First-principles data

Fe9Zn2Cd intermetallic (Cmmm); rev-vdW-DF2 (remark: doubtful: it includes the strain energy of another functional's geometry); energy of formation 0.14 eV per atom